Calculated properties

aluminium nitride, H interstitial (Hᵢ), charge +1 by DFT-r2SCAN (remark: such values missed their lab check) => N 1s binding energy shift relative to defect-free bulk in the initial-state approximation (single atom 1.0 Å from the defect centre) 1.29 eV, N 1s binding energy shift relative to defect-free bulk in the initial-state approximation (single atom 2.5 Å from the defect centre) 0.65 eV, initial-state contribution to the N 1s XPS binding-energy shift from the pristine crystal, averaged over 2 atoms 2.6 Å from the defect centre 0.65 eV, initial-state contribution to the N 1s XPS binding-energy shift from the pristine crystal, averaged over 6 atoms 3.2 Å from the defect centre 0.43 eV, N 1s binding energy shift relative to defect-free bulk in the initial-state approximation (single atom 4.1 Å from the defect centre) 1.41 eV
beta-trisilicon tetranitride, Se replacing N (Se_N), charge -3, on the N site with 3 Si at 1.73 to 1.74 Å by DFT-r2SCAN (remark: such values missed their lab check) => N 1s binding energy shift relative to defect-free bulk in the initial-state approximation (single atom 4.1 Å from the defect centre) -1.23 eV
wurtzite GaN (P63mc), vacancy of N, charge +3 by DFT-r2SCAN (remark: such values missed their lab check) => average initial-state N 1s core-level shift (CLS, binding-energy scale) from pristine bulk for 3 atoms in the shell 3.2 Å from the defect center, lower in value of the shell's 2 environments 1.34 eV, N 1s BE(defective) − BE(pristine), initial state only, 9-atom mean for the higher-valued of 2 kinds of site at 3.2 Å from the defect centre 1.42 eV